* vacuum-separated Hf0.5Zr0.5O2 (001) slab containing 6 cation layers and constructed from the monoclinic structure (space group P21/c), Hf and Zr in alternate planes, 2×1 cell, bare, doped with 1 Y for Hf and 1 interstitial H per 53 Å² cell, dopants in the middle layers: r2SCAN on r2SCAN+rVV10 geometries (remark: not checked against measurements; its sign can depend on which middle layer the dopants took) change on doping in the vacuum-level step (face with the higher vacuum level before doping minus face with the lower vacuum level before doping) -0.29 eV